1. C$_{14}$H$_{13}$NO$_{4}$S (P2$_{1}$): r2SCAN+rVV10 E(VB) − E(VB−1) 0.00 eV
2. AgBi$_{3}$Te$_{5}$ (C2/m): r2SCAN+rVV10 E(VB) − E(VB−1) 0.36 eV
3. jarandolite (B$_{3}$CaH$_{3}$O$_{7}$): r²SCAN E(VB) − E(VB−1) 0.00 eV
4. K$_{3}$LaNd$_{2}$O$_{6}$ (C2/m): r²SCAN E(VB) − E(VB−1) 0.02 eV
5. IrLiO$_{8}$S$_{2}$ (C2/m): r²SCAN E(VB) − E(VB−1) 0.19 eV
6. BiMg2VO6 (Pnma): r²SCAN E(VB) − E(VB−1) 0.00 eV
7. CHKN$_{2}$ (P2$_{1}$2$_{1}$2$_{1}$): r2SCAN+rVV10 E(VB) − E(VB−1) 0.00 eV
8. C18H20O (P-1): r2SCAN+rVV10 E(VB) − E(VB−1) 0.13 eV
9. C$_{7}$H$_{8}$N$_{2}$OS$_{2}$ (P$\bar{1}$): r2SCAN+rVV10 E(VB) − E(VB−1) 0.04 eV
10. tetragonal CsAuCl3 perovskite (I4/mmm): r2SCAN+rVV10 E(VB) − E(VB−1) 0.98 eV
11. (NO2)BF4 (P21/c): r2SCAN+rVV10 E(VB) − E(VB−1) 0.00 eV
12. C13H13BrN2O5 (P21): r2SCAN+rVV10 E(VB) − E(VB−1) 0.00 eV